corundum-type indium(III) oxide in R$\bar{3}$c; GW (G0W0 from PBE); calculated E$_{g}$^dir 2.318 eV [observed: In2O3 (cubic, Ia-3): band gap 2.8 eV]
cubic barium ruthenate, using the BaFeO$_{3}$ cell parameters; PBEsol; spin polarization near the Fermi level 1.75 %
BaSn$_{5}$ intermetallic in P6/mmm; PBEsol (remark: without LO-TO splitting); maximum zone-center phonon frequency (no LO-TO splitting) 130 cm⁻¹
cadmium indium selenide in Aem2; PBE; formation energy from the elements -0.57 eV atom⁻¹
CdZnSn2O6 in R3, +3.6% shear strain between [0001] and [11-20]; PBE0@PBE; calculated electronic band gap 3.36 eV
Al2PAs in R3m, +3% uniaxial strain along [0001], other dimensions held; PBE; mean nearest-neighbour distance 2.441 Å; minimum first-shell distance around Al 2.430 Å; distance from Al to its farthest first-shell neighbor 2.529 Å
tungsten phosphide in P$\bar{6}$m2; PBE; average DOS within approximately ±0.2 eV of the Fermi level 0.400 states/eV per atom; mean Fermi velocity ⟨v$_{F}$⟩ 6.565 10⁵ m/s
Mg2CdSbCl3 in P4/mmm, on the lattice of Mg2CdAsCl3; PET-OMAD-S (machine-learned potential); K$_{0}$ 74 GPa
tin cadmium telluride SnCdTe$_{2}$ in R$\bar{3}$m, using the PbCdTe$_{2}$ cell parameters; PBEsol; mean nearest-neighbour distance 3.085 Å; average of the 6 shortest interatomic distances from the Sn site 3.162 Å
Cu$_{3}$CSe in Pmmm, +1% [100] uniaxial strain; PBE; average DOS within approximately ±0.2 eV of the Fermi level 0.795 states/eV per atom; elastic strain energy 0.386 meV per atom; uniaxial stress (tension positive) 0.766 GPa
CuPt-ordered In$_{2}$AsSb in R3m; LDA (remark: doubtful); average DOS within approximately ±0.2 eV of the Fermi level 0.030 states/eV per atom
Sr3HfVO7 in I4mm; CHGNet 0.3.0 (machine-learned potential); elastic tensor component C$_{44}$ 46.03 GPa; Hill-averaged Poisson ratio 0.299; polycrystalline P-wave velocity 5.874 km s⁻¹; aggregate shear-wave velocity V$_{S}$ 3.147 km s⁻¹; Θ$_{D}$ (elastic) 432.9 K
Co$_{3}$NiCu intermetallic in R3m, +1.6% [0001] uniaxial strain, lateral dimensions fixed; PBEsol; calculated electronic band gap 0.00 eV
Bi$_{2}$SeTe$_{2}$, nanosheet, -1% in-plane uniaxial strain perpendicular to the shortest lattice vector; r2SCAN (remark: doubtful); EA 4.82 eV
B2 cobalt aluminide in Pm$\bar{3}$m; PBEsol; average DOS within approximately ±0.2 eV of the Fermi level 0.425 states/eV per atom; mean Fermi velocity ⟨v$_{F}$⟩ 3.175 10⁵ m/s
copper gallium selenide CuGa$_{5}$Se$_{8}$ in P$\bar{4}$2m; LDA; formation energy from the elements -0.54 eV atom⁻¹